crystal; symmetry; case; theory; remark; result
amorphous InGaZnO4; -; "O atom (bonded to 2 In, 1 Ga and 1 Zn; 3.23 Å from the defect) at an O vacancy holding one H (charge -1; as H on metal; the missing O was bonded to 1 Ga and 3 Zn; nearest metals Zn at 1.6 Å, Zn at 1.8 Å, Ga at 1.9 Å, Zn at 2.0 Å and In at 3.4 Å)"; HSE06 on r2SCAN geometries; "such values missed their lab check; a learned potential made the glass; metals trap two of the electrons, and in HSE06 such forms are almost never as stable as charge +1"; quadrupole coupling C_Q of ¹⁷O -1.34 MHz
interstitial Ag in amorphous Al2O3; -; q = 0, average of the lowest-energy sites of the cells; r2SCAN; a learned potential made the glass; "Bader charge of Ag 0.11 e; net spin moment 1 μB"
the gas-phase ligand exchange MoO2(acac)2 + SiH(CH3)3 → MoH(O)2(acac) + Si(CH3)3(OC(CH3)(CHC(CH3)(O))); -; acac: acetylacetonate; PW6B95-D3(BJ)//ωB97X-D3(BJ); "not checked against measurements; part of the path wasn't followed, so the barrier may be higher"; activation enthalpy at 298 K (from separated reactants, singlet path) 124.9 kJ/mol
atomic Si on the Al-terminated Al3Ti(110) surface; -; 1.4 Si atoms/nm², most stable site; rev-vdW-DF2; "this method missed its lab check on pure metals; metastable, as a structure with a displaced host atom lies lower"; adsorption energy (Si taken from solid Si, negative if exothermic) -0.01 eV
Ta4N5; No. 87; K interstitial migration; r2SCAN; -; "Bader charge of K (in the lowest state) 0.58 e; magnetic moment of K (in the lowest state) 0 μB; relaxation volume (in the lowest state) 12.7 Å³; shortest K-N distance (in the lowest state) 2.34 Å"
short-circuited W(110)/HfO2(001)/W(110) capacitor with a polar Pca2_1 film; -; 8 cation planes thick, bcc W strained to fit the film, abrupt single-domain model, polarization counted from cubic fluorite, with 1/2 O removed and 1/2 N added for each outermost cation at its top interface; r2SCAN+rVV10; "not checked against measurements; such voltages were far off in lab checks, mostly with the wrong sign"; built-in voltage (top electron barrier minus bottom, at zero displacement field) -0.44 V
F-terminated Si(100)-(2×1) (one F per dimer atom); -; "etch step (*Si)2(*SiF)SiF → the surface without it + SiF2(g) (SiF2 leaving, with its neighbour's F; doped with P; P in place of a subsurface Si, two bonds from the site), 1.18 nm² slab model"; r2SCAN+rVV10; "this method missed its lab check on desorption; for the first to leave a perfect terrace; for very heavy doping, and the dopant's effect is uncertain by about 0.1 eV"; desorption energy of the gaseous product 0.49 eV
monolayer InS isostructural with GaSe, on a monolayer of polar In2S3 isostructural with α-In2Se3; -; 1×1 InS cells on 1×1 polar-layer cells, polar layer strained, dipole toward the GaSe-type overlayer on its fourfold side; HSE06 on r2SCAN+rVV10 geometries; not checked against measurements; "valence band maximum relative to the vacuum above (at 0.25 of the way from Γ to M) -6.043 eV; share of the valence band maximum on layer 1 from the bottom 100 %; share of the valence band maximum on layer 2 from the bottom 0.00 %; conduction band minimum relative to the vacuum above (at Γ) -4.315 eV; share of the conduction band minimum on layer 1 from the bottom 29 %; share of the conduction band minimum on layer 2 from the bottom 71 %"